Simulation summary

With r2SCAN, we obtain for LaCu4Zn2 (I4/mmm, tetragonal) a Drude plasma frequency of 4.92 eV, a Fermi-surface rms average of vF of 5.79 ×10⁵ m/s, an electrical resistivity times electron MFP of 12.5 ×10⁻¹⁶ Ω m², a minimum plasma frequency of 4.77 eV, a largest intraband plasma frequency of 5.20 eV and a ρλ product along the best axis of 10.4 ×10⁻¹⁶ Ω m².
With r2SCAN, we obtain for LaIr2Al3 (Cmcm, orthorhombic) a Drude plasma frequency of 3.93 eV, a Fermi-surface rms average of vF of 5.17 ×10⁵ m/s, an electrical resistivity times electron MFP of 17.3 ×10⁻¹⁶ Ω m², a minimum plasma frequency of 3.56 eV, a largest intraband plasma frequency of 4.12 eV and a ρλ product along the best axis of 14.8 ×10⁻¹⁶ Ω m².
With r2SCAN, we obtain for PaCuGeO (P4/nmm, tetragonal) a Drude plasma frequency of 1.30 eV, a Fermi-surface rms average of vF of 2.15 ×10⁵ m/s, an electrical resistivity times electron MFP of 66.7 ×10⁻¹⁶ Ω m², a minimum plasma frequency of 0.87 eV, a largest intraband plasma frequency of 1.47 eV and a ρλ product along the best axis of 53.1 ×10⁻¹⁶ Ω m².
With r2SCAN, we obtain for Zr6NiAl2 (P-62m, hexagonal) a Drude plasma frequency of 3.84 eV, a Fermi-surface rms average of vF of 3.19 ×10⁵ m/s, an electrical resistivity times electron MFP of 11.7 ×10⁻¹⁶ Ω m², a minimum plasma frequency of 2.30 eV, a largest intraband plasma frequency of 5.79 eV and a ρλ product along the best axis of 5.77 ×10⁻¹⁶ Ω m².
With r2SCAN, we obtain for Ba2SmReO6 (Fm-3m, cubic) a Drude plasma frequency of 1.70 eV, a Fermi-surface rms average of vF of 2.08 ×10⁵ m/s and an electrical resistivity times electron MFP of 36.3 ×10⁻¹⁶ Ω m².
With r2SCAN, we obtain for Cr5RhIr6 (Immm) a Drude plasma frequency of 3.65 eV, a Fermi-surface rms average of vF of 2.94 ×10⁵ m/s, an electrical resistivity times electron MFP of 12.2 ×10⁻¹⁶ Ω m², a minimum plasma frequency of 3.12 eV, a largest intraband plasma frequency of 4.41 eV and a ρλ product along the best axis of 8.49 ×10⁻¹⁶ Ω m².
With r2SCAN, we obtain for FeIr3Zn2 (Cmmm, orthorhombic) a Drude plasma frequency of 4.14 eV, a Fermi-surface rms average of vF of 5.42 ×10⁵ m/s, an electrical resistivity times electron MFP of 16.5 ×10⁻¹⁶ Ω m², a minimum plasma frequency of 3.22 eV, a largest intraband plasma frequency of 5.01 eV and a ρλ product along the best axis of 11.7 ×10⁻¹⁶ Ω m².
Calculations on Pr2Zn17 (R-3m, rhombohedral) with r2SCAN yield a Drude plasma frequency of 4.14 eV, a Fermi-surface rms average of vF of 7.27 ×10⁵ m/s, an electrical resistivity times electron MFP of 21.6 ×10⁻¹⁶ Ω m², a minimum plasma frequency of 4.09 eV, a largest intraband plasma frequency of 4.26 eV and a ρλ product along the best axis of 21.0 ×10⁻¹⁶ Ω m².
Calculations on Zr2Pt3Ga5 (Cmc2_1, orthorhombic) with r2SCAN yield a Drude plasma frequency of 3.39 eV, a Fermi-surface rms average of vF of 4.39 ×10⁵ m/s, an electrical resistivity times electron MFP of 20.1 ×10⁻¹⁶ Ω m², a minimum plasma frequency of 1.67 eV, a largest intraband plasma frequency of 5.07 eV and a ρλ product along the best axis of 9.51 ×10⁻¹⁶ Ω m².
Calculations on Na2Cr3Te2Se4 (C2/m, monoclinic) with r2SCAN yield a Drude plasma frequency of 1.84 eV, a Fermi-surface rms average of vF of 3.49 ×10⁵ m/s, an electrical resistivity times electron MFP of 52.9 ×10⁻¹⁶ Ω m², a minimum plasma frequency of 0.53 eV, a largest intraband plasma frequency of 2.32 eV and a ρλ product along the best axis of 34.0 ×10⁻¹⁶ Ω m².
With r2SCAN, we obtain for Hf6Ge2B (P-62m, hexagonal) a Drude plasma frequency of 3.22 eV, a Fermi-surface rms average of vF of 4.26 ×10⁵ m/s, an electrical resistivity times electron MFP of 20.4 ×10⁻¹⁶ Ω m², a minimum plasma frequency of 2.19 eV, a largest intraband plasma frequency of 4.64 eV and a ρλ product along the best axis of 9.91 ×10⁻¹⁶ Ω m².
With r2SCAN, we obtain for Y3RhSi2 (Pnma) a Drude plasma frequency of 1.88 eV, a Fermi-surface rms average of vF of 2.55 ×10⁵ m/s, an electrical resistivity times electron MFP of 37.6 ×10⁻¹⁶ Ω m², a minimum plasma frequency of 1.05 eV, a largest intraband plasma frequency of 2.88 eV and a ρλ product along the best axis of 16.8 ×10⁻¹⁶ Ω m².
With r2SCAN, we obtain for Mg4Pt3 (R-3m, rhombohedral) a Drude plasma frequency of 5.11 eV, a Fermi-surface rms average of vF of 7.57 ×10⁵ m/s, an electrical resistivity times electron MFP of 15.2 ×10⁻¹⁶ Ω m², a minimum plasma frequency of 4.36 eV, a largest intraband plasma frequency of 5.45 eV and a ρλ product along the best axis of 13.8 ×10⁻¹⁶ Ω m².
With r2SCAN, we obtain for Sc5Ir4Pt (P4/mmm, tetragonal) a Drude plasma frequency of 4.82 eV, a Fermi-surface rms average of vF of 7.14 ×10⁵ m/s, an electrical resistivity times electron MFP of 16.6 ×10⁻¹⁶ Ω m², a minimum plasma frequency of 3.14 eV, a largest intraband plasma frequency of 7.06 eV and a ρλ product along the best axis of 8.25 ×10⁻¹⁶ Ω m².
With r2SCAN, we obtain for ScPd7Au4 (P-1, triclinic) a Drude plasma frequency of 4.65 eV, a Fermi-surface rms average of vF of 6.47 ×10⁵ m/s, an electrical resistivity times electron MFP of 15.6 ×10⁻¹⁶ Ω m², a minimum plasma frequency of 3.85 eV, a largest intraband plasma frequency of 5.38 eV and a ρλ product along the best axis of 12.1 ×10⁻¹⁶ Ω m².
Calculations on HfZrPt2Cu2In2 (P-4m2) with r2SCAN yield a Drude plasma frequency of 3.36 eV, a Fermi-surface rms average of vF of 4.69 ×10⁵ m/s, an electrical resistivity times electron MFP of 21.5 ×10⁻¹⁶ Ω m², a minimum plasma frequency of 3.25 eV, a largest intraband plasma frequency of 3.41 eV and a ρλ product along the best axis of 20.9 ×10⁻¹⁶ Ω m².